DFT results

strontium hexafluorogermanate (space group #166) / GGA-PBEsol / Debye temperature from elastic constants 319.2 K
Zn$_{3}$Mg$_{3}$S$_{2}$Se$_{4}$ (space group #156) / GGA-PBEsol / Debye temperature from elastic constants 272.2 K
Ti$_{2}$CuTe$_{4}$ (space group #12) / HSE / Debye temperature from elastic constants 233.4 K
Be$_{2}$CsI$_{5}$ (space group #5) / GGA-PBEsol / Debye temperature from elastic constants 116.9 K
Sn$_{5}$Ge$_{6}$C (space group #6) / PET-OMAD-S (machine-learned potential) / Debye temperature from elastic constants 231.5 K
TaNiGe (space group P4/nmm) / SevenNet-0 (machine-learned potential) / Debye temperature from elastic constants 238.0 K
Mg$_{10}$N$_{4}$SeS$_{3}$ (space group #1) / HSE / Debye temperature from elastic constants 530.7 K
La2ScTe (space group R-3m) / r²SCAN / Debye temperature from elastic constants 195.3 K
MgAg$_{2}$Cl$_{2}$Br$_{2}$ (space group #65) / GGA-PBEsol / Debye temperature from elastic constants 172.7 K
AmCl$_{2}$ (space group #14) / r²SCAN / Debye temperature from elastic constants 149.9 K
Sc$_{4}$GeSe$_{3}$ (space group #65) / HISS / Debye temperature from elastic constants 410.6 K
In$_{3}$Au$_{3}$Ni$_{4}$ (space group #10) / GGA-PBEsol / Debye temperature from elastic constants 237.7 K
Hg$_{2}$ZnS$_{2}$Se (space group #5) / vdW-DF2 (remark: doubtful: it relaxed to a cell whose proportions differ from the given one's by over 8%) / Debye temperature from elastic constants 136.0 K
Zn$_{6}$CuIr (space group #25) / r²SCAN / Debye temperature from elastic constants 321.2 K
Pb2ZrO2Se2 (space group I4/mmm) / r²SCAN / Debye temperature from elastic constants 297.2 K
CsHSb$_{2}$MoO$_{9}$ (space group #14) / r²SCAN / Debye temperature from elastic constants 253.1 K
NiPd$_{2}$Ta (space group #139) / HISS / Debye temperature from elastic constants 384.5 K
SnSi6C7 (space group Imm2) / PET-OMat-S (machine-learned potential) / Debye temperature from elastic constants 934.0 K
HgPb$_{2}$S$_{2}$Br$_{2}$ (space group #12) / rev-vdW-DF2 / Debye temperature from elastic constants 131.3 K
Ca$_{3}$BaSe$_{4}$ (space group #65), at the lattice parameters of BaCa$_{3}$S$_{4}$ / HSE / Debye temperature from elastic constants 319.8 K
Mg$_{2}$BeSSe$_{2}$ (space group #44) / GGA-PBEsol / Debye temperature from elastic constants 309.1 K
CrLaC$_{2}$ (space group #38) / GGA-PBEsol / Debye temperature from elastic constants 463.8 K
CoRu2 (space group Cmcm), on the lattice of CoNi2 / r²SCAN / Debye temperature from elastic constants 694.0 K
Bi$_{2}$CN$_{2}$O$_{2}$ (space group #194) / GGA-PBEsol / Debye temperature from elastic constants 250.2 K